First-principles data

## rocksalt CaSe
GW (G0W0@PBE) results
calculated VBM–CBM gap: 3.55 eV
observed: band gap 3.85 eV (NaCl type, single crystal, 2 K, indirect, X conduction band to Γ valence band)